Compound; System; Method; Y–S distance [Å]
gaseous YS⁻; singlet, anion of: yttrium monosulfide; ωB97X-D3(BJ); 2.323